Simulation summary

- rhombohedral C2BiSbO6 in R3m: r2SCAN+D3(BJ) (remark: doubtful: the cell and its end members may not have kept one structure) mixing energy relative to CBiO3 and CSbO3 in the R-3m structure 0.270 meV per atom